DFT results

Within PET-OMat-S+D3(BJ) (machine-learned potential), CsSiS3 (P-1) is found to have a bulk modulus of 27 GPa.
W3S5Te (Cm) was studied in mBEEF, where its calculated smallest direct gap equals 1.220 eV.